DFT-PBEsol gives Ge3Si (P-4m2) (remark: without LO-TO splitting) an ω_max(Γ) of 395 cm-1. HSE06+D3(BJ) gives BrCl3I4Se4 (P1) an atomic volume of 34 Å³/atom. DFT-r2SCAN gives O3PbSn (Cmcm) (remark: without LO-TO splitting) an ω_max(Γ) of 633 cm-1. PET-OMat-S (machine-learned potential) gives CuMg4Si (I422) a bulk modulus K of 53 GPa.